{"compound": "Ge2SeTe", "space_group": "Pm", "method": "LAK", "remark": "doubtful: the gap is so narrow that the bands may be crossed or inverted", "computed bandgap [eV]": 0.08}